Computed values

Q: What does DFT (PBEsol) give for HfSiC2 (space group P6_3mc, No. 186) (biaxially strained by -0.8% in the (0001) plane) (remark: doubtful)?
A: The mean electronic relative permittivity is 13.69.

Task: estimate the DFT (PBE) result for B1 strontium monoselenide.
Answer: mean electronic relative permittivity 5.183, long-wavelength refractive index (mean over directions) 2.277 and birefringence (extraordinary less ordinary index) 0.000
Experiment gives SrSe (Fm-3m) an electronic permittivity of 4.9 (rock-salt) and a refractive index of 2.22 (at 589 nm).

Task: estimate the DFT (PBE) result for PbSiC2 (space group P3m1) (-0.5% biaxial strain in the (10-10) plane) (remark: doubtful).
Answer: mean electronic relative permittivity 10.84

Task: estimate the DFT (PBEsol) result for anti-Ruddlesden-Popper Sr4Sb2O (+6.75% shear deformation between [100] and [001]) (remark: doubtful).
Answer: mean electronic relative permittivity 9.695 and long-wavelength refractive index (mean over directions) 3.114